Computed values

Task: estimate the PET-OMat-S (machine-learned potential) result for hexagonal MnGa$_{2}$Al$_{6}$ (P$\bar{6}$, No. 174).
Answer: relative energy taking the P$\bar{6}$2m atomic ordering with 0% unlike-species pairs as zero 69.13 meV per atom